Compound; Symmetry; Functional; Bulk modulus [GPa]
Mo8BS16Cl3; R32; r2SCAN+rVV10; 42